DFT (PBEsol) run on Ru substituting for Ir at the Σ3 (111)[1-10] symmetric tilt grain boundary in IrAl with the CsCl structure, one solute per 0.62 nm² of boundary area (remark: not checked against measurements) finished: minimum segregation energy over all sites, relative to a substitutional site in bulk IrAl (negative if bound) = 0.61 eV
DFT (r2SCAN) run on AsGa [#216], (111) biaxial tension, equal in-plane strains, zero out-of-plane normal stress (remark: not checked against measurements) finished: biaxial σ_ideal (true stress, first peak) = 12.9 GPa, nominal equibiaxial strain at the stress maximum = 20 %, ideal strength normalized by the biaxial modulus = 0.076
HSE06 ΔSCF on r2SCAN+rVV10 geometries run on amorphous SiO2 with 4.1 OH groups/nm², P atom (in a molecule with no bond to the surface; bonded to 3 O and C) of intact adsorbed BuPO3H2, adsorbate coverage of 0.69 per nm² (remark: its lab check passed, but had no case like this; one small patch, and a learned potential made the glass; the surface is metastable, as it has a lower form) finished: P 2p3/2 BE (vs. E_vac of the adsorbate-free surface, one-point calibration to experiment) = 139.52 eV
ωB97X-D3(BJ) run on gaseous AlCl(OSiH3)⁺, singlet, cation of: chloro(siloxo)aluminium finished: r(Al-Cl) = 1.997 Å, r(Al-O) = 1.602 Å, Cl–Al–O angle = 180 °